Computed values

- perovskite SrTiO3 with 3 Ba for Sr in 4 formula units, lowest arrangement found, stress-free, space group Pm, pseudocubic axes a ≤ b ≤ c: PBEsol on r2SCAN+rVV10 geometries (remark: not checked against measurements; a lower form of the perovskite cell exists) mean Born effective charge of Ti along a 6.52 e, mean Born effective charge of Ti along b 6.39 e, mean Born effective charge of Ti along c 6.39 e, mean Born effective charge of O along a -3.08 e, mean Born effective charge of O along b -3.04 e, mean Born effective charge of O along c -3.04 e
- beta-Si₃N₄, carbon–carbon complex (C(N)–C(Si)), charge +2, C1 but nearly Cs symmetry, local vibrational mode: the 3rd highest of 3, shared by the defect's C and C, in a phonon gap: PBEsol at r2SCAN's lattice (remark: its lab check passed, but had no case like this; may lie within the host's longitudinal optical band) harmonic wavenumber 740 cm-1
- AlN, silicon substituting for nitrogen (Si(N)), spin state with total moment 2 μB for defect charge +3 and 3 μB for defect charge +2: HSE06 (remark: one charge is never the lowest (negative U); the spin is unsure; a lower electronic state was found; such values missed their lab check) relaxation energy (charge +3, from the geometry of charge +2) 1.53 eV, relaxation energy (charge +2, from the geometry of charge +3) 2.29 eV
- WAlB (Cmcm): r2SCAN (remark: not checked against measurements) share of the Fermi surface area (open sheets) 92 %, share of the Fermi surface area (closed hole pockets) 5 %, share of the Fermi surface area (closed electron pockets) 3 %
- single-layer WS₂ stacked on polar single-layer Ga₂S₃ with the α-In₂Se₃ structure, 2×2 on √3×√3 R30°, polar layer lattice-matched by strain and polarized toward WS₂, contact on its tetrahedral side: HSE06 on r2SCAN+rVV10 geometries (remark: not checked against measurements) valence band maximum relative to the vacuum above (at 0.50 of the way from Γ to K in the supercell's folded zone) -6.052 eV, share of the valence band maximum on layer 1 from the bottom 100 %, share of the valence band maximum on layer 2 from the bottom 0.00 %, conduction band minimum relative to the vacuum above (at K in the supercell's folded zone) -3.797 eV, share of the conduction band minimum on layer 1 from the bottom 0.00 %, share of the conduction band minimum on layer 2 from the bottom 100 %
- InAs (F4̄3m, No. 216), 1/2⟨110⟩{001} edge dislocation, Burgers vector 1/2⟨110⟩, line along ⟨110⟩, glide plane (001), core structure: 5/7 ring, dipole array with cores 21 Å apart: r2SCAN (remark: not checked against measurements; the cell has little or no gap, so it may not be converged; depends a little on where the elastic correction puts the line; the crystal between the cell's cores is strongly sheared) core energy (core radius b, mean of the As and In cores) 0.210 eV/Å
- heavily nitrogen-doped 4H-SiC (P6_3mc) with 1.56% silicon-site substitution (7.6×10²⁰ cm⁻³), neutral dopant in a periodic supercell, quasi-cubic site with 4 C neighbors, undoped r2SCAN lattice parameters, Cs site symmetry, without SOC: r2SCAN (remark: not checked against measurements; another form is close in energy, and other methods may prefer it) theoretical mean energy of the majority-spin impurity band in the gap (above the valence band edge) 0.85 eV, theoretical bottom of the majority-spin impurity band in the gap (above the valence band edge) 0.72 eV, theoretical top of the majority-spin impurity band in the gap (above the valence band edge) 0.91 eV, filling of the majority-spin impurity band in the gap 100 %, share on N of the majority-spin impurity band in the gap 35 %, share on N's neighbors of the majority-spin impurity band in the gap 31 %
- InP, interstitial hydrogen atom (Hᵢ), net spin moment: 1 μB for charge 0, 0 μB for charge -1, metastable defect configuration for charge 0: HISS + one-dimensional multiphonon theory with HSE06 coupling (remark: one charge is never the lowest (negative U); such values missed their lab check badly, and real capture can be far faster) direct multiphonon capture cross-section at 300 K (electron capture at charge 0) 1.1e-16 cm²